First-principles data

formula & theory & remark & result \\
\hline
the Σ3 (33-2)/(-1 -1 14)[1-10] asymmetric tilt grain boundary in bcc Mo & DFT (r2SCAN) & - & d_min(Mo-Mo) 2.47 Å \\
twin boundary in MoP (WC-type, twin plane (10-15)) & DFT (r2SCAN) & a lower structure may exist & d_min(Mo-Mo) 2.73 Å; nearest-neighbour Mo–P spacing (minimum) 2.35 Å; d_min(P-P) 2.29 Å \\